compound & symmetry & system & functional & remark & result \\
\hline
PdBr₂ & C2/c, No. 15 & - & optB88-vdW//rev-vdW-DF2 & not checked against measurements; counts from a falsely ferromagnetic state of an element; has imaginary modes & harmonic-phonon reaction free energy for formation from solid Pd and Br₂ gas (200 °C, 1 bar) -0.294 eV per atom; harmonic-phonon reaction free energy for formation from solid Pd and Br₂ gas (300 °C, 1 bar) -0.244 eV per atom; harmonic-phonon reaction free energy for formation from solid Pd and Br₂ gas (400 °C, 1 bar) -0.194 eV per atom \\
bare TiN(100) & - & tetrakis(dimethylamido)hafnium adsorbed on a full inhibitor layer of acetylacetone (enol) (bound by Hacac → C5H7O2* + ½ H2; 3.4 per nm²), 1.78 nm² cell, gas at 10 Pa & transition-state theory on rev-vdW-DF2//r²SCAN+rVV10 & not checked against measurements; its electronic state is in doubt; with estimated vibrations & log10(equilibrium coverage) of the molecularly adsorbed species at 250 °C, as a fraction of sites and with reactions neglected -10.4 \\
adlayer of C₆H₆ on the Si-terminated (110) surface of Mo₃Si & - & 2.03 nm² of surface per periodic cell & RPBE//rev-vdW-DF2 & not checked against measurements & average adsorption energy per adsorbate at a coverage of 3.4 nm⁻² (negative if bound) 0.36 eV \\
YAu2Si2 & I4/mmm & r2SCAN structure & HSE06 + Boltzmann transport with a constant relaxation time & the same calculation in r2SCAN missed its lab check on Hall coefficients for a constant mean free path & 295 K ordinary Hall coeff. (low field, B along a, − for electrons, + for holes) 1.82 ×10⁻¹⁰ m³/C; RH (ordinary, B → 0, B ∥ c, T = 295 K, negative if electron-like) 0.490 ×10⁻¹⁰ m³/C; direction-averaged ordinary low-field Hall coefficient RH at 295 K (negative for electrons) 1.38 ×10⁻¹⁰ m³/C \\